Simulation summary

Formula  Space group  Case  Theory  Remark  Result
TaMnNi₆  P4/mmm  -  DFT (LDA)  -  net magnetic moment μ 0.54 μB per atom
(10-10) LaRuIn surface  P-62m  film thickness 19.3 Å  r²SCAN+SOC  -  calculated energy band gap 0.00 eV
Nb3Mo2Ru  Cmmm  -  DFT (PBEsol)  -  D(E) averaged from about 0.4 eV below to about 0.4 eV above EF 0.584 states/eV per atom; Hill-averaged shear modulus GH 97.19 GPa; modulus of elasticity (Hill average) 257.0 GPa; Poisson's ratio (Voigt–Reuss–Hill average) 0.322; longitudinal wave velocity of the polycrystalline aggregate 6.126 km s⁻¹; isotropic aggregate VS 3.137 km s⁻¹
InGa₃S₄  R3m  Zn on the Ga site (ZnGa) (site 1 of 3), 1-in-12 replacement  r²SCAN+D3(BJ)  -  calculated largest gap near EF 1.275 eV; calculated HOMO-LUMO gap 0.000 eV
In₂GaN₃  C222₁  neutral vacant N site (VN) (next to 2 Ga and 2 In), supercell of 24 atoms  BLYP  -  calculated largest gap near EF 0.976 eV; calculated HOMO-LUMO gap 0.000 eV
IrAl3  P63/mmc  Li substituting for Ir, 25% Li  HSEsol  -  D(E) averaged from about 0.4 eV below to about 0.4 eV above EF 0.211 states/eV per atom
CsTiSeS₂  P-1  -  HSEsol+SOC  -  calculated smallest direct gap 1.769 eV
Zr₃FeN  Cmcm  Co on the Fe site (CoFe), 1-in-6 replacement  DFT (PBEsol)  -  substitution energy E_sub -0.43 eV
AgIn₂SbTe₂  I-4m2  -  DFT (r2SCAN)  doubtful: the gap is so narrow that the bands may be crossed or inverted  calculated energy band gap 0.09 eV
Ba₂ZnNAs  P2₁/m  -  PET-MAD-S 1.6 (machine-learned potential)  -  bulk modulus 46 GPa
Rb2CuAuCl6  I4/mmm  -  r²SCAN+D3(BJ)  doubtful: the gap is so narrow that the bands may be inverted  directionally averaged hole effective mass (harmonic mean) 0.281 m₀
Sr₅MgSn₂O  Cm  -  DFT (PBEsol)  -  ω_max(Γ) of the simulation cell 387.4 1/cm; ΔE_mix vs. P-3m1 Sr₆Sn₂O and P-3m1 Mg₆Sn₂O -17.74 meV/atom